## melt-quenched amorphous Se-Si-Sb (25 at.% Si and 15 at.% Sb, balance Se)
r2SCAN+rVV10 results
remark: a learned potential made the glass; its conductivities tend to be high
amorphous limit of thermal conductivity (Cahill–Pohl) at 300 K: 0.26 W/(m·K)
high-T Cahill-Watson-Pohl minimum thermal conductivity: 0.26 W/(m·K)
compressional wave velocity: 2.27 km s⁻¹
transverse speed of sound: 1.24 km s⁻¹